compound & symmetry & case & theory & remark & surface energy per unit area [J m-2] \\
\hline
monoclinic ScIn3Ti2Se10 & C2/m & (010) surface & r²SCAN+rVV10 & - & 0.4 \\
BeSiAs2 & P-4m2 & (001) surface & r2SCAN meta-GGA & - & 1.0 \\
hexagonal Mg2Hg & P6_222 & (11-20) surface & r2SCAN meta-GGA & - & 0.7 \\
monoclinic GeSiB5 & C2 & (10-1) surface & r²SCAN+rVV10 & - & 2.3 \\
tetragonal CuAg2Ge2Si3P6 & I-42m & (112) surface & r2SCAN meta-GGA & may be polar & 1.0 \\
cubic Cu7Al & Fm-3m & (100) surface & r2SCAN meta-GGA & - & 1.7 \\
orthorhombic Co3P & Cmcm & (151) surface & r2SCAN meta-GGA & - & 1.9 \\
orthorhombic RuOs2B6 & Pmmn & (130) surface & r2SCAN meta-GGA & - & 2.1 \\
orthorhombic CdV4O11 & Cmcm & (010) surface & r2SCAN meta-GGA & - & 0.3 \\
tetragonal Ag2InGaTe4 & I-4 & (110) surface & r²SCAN+rVV10 & perhaps lowered by a distortion & 0.5 \\
tetragonal Mo5IrB4 & P4/m & (201) surface & r2SCAN meta-GGA & - & 2.6 \\
tetragonal RaFe2As2 & I4/mmm & (001) surface, spin-unpolarized & r2SCAN meta-GGA & - & 0.7 \\
orthorhombic YTa2O5N & Pna2_1 & (001) surface & r2SCAN meta-GGA & - & 1.4 \\
monoclinic Pd7Te3 & C2/m & (20-1) surface & r2SCAN meta-GGA & perhaps lowered by a distortion & 0.5 \\
orthorhombic Pt3Al4Si4 & Ibam & (170) surface & r2SCAN meta-GGA & - & 1.1 \\
cubic BeCr2S4 & Fd-3m & (100) surface & r2SCAN meta-GGA & may be polar & 1.0 \\
trigonal (SF3)(BF4) & P3_1 & (11-21) surface & r²SCAN+rVV10 & perhaps lowered by a distortion & 0.2 \\
orthorhombic LuAu2ScS4 & Pmc2_1 & (001) surface & r2SCAN meta-GGA & - & 0.4 \\
monoclinic Na2PrAsSeS3 & P2_1 & (101) surface & r²SCAN+rVV10 & - & 0.4 \\
tetragonal FeAl3 & P4_2/mnm & (111) surface, spin-unpolarized & r2SCAN meta-GGA & - & 1.9 \\
monoclinic KMoOCl5 & C2/m & (111) surface & r²SCAN+rVV10 & - & 0.1 \\
orthorhombic Nd2Zn6PbGe2 & Amm2 & (102) surface & r2SCAN meta-GGA & - & 0.8 \\
calcite-type ScBO3 & R-3c & (10-14) surface & r²SCAN+rVV10 & - & 1.1 \\
B2 MgAg & - & (211) surface & r2SCAN meta-GGA & - & 1.1 \\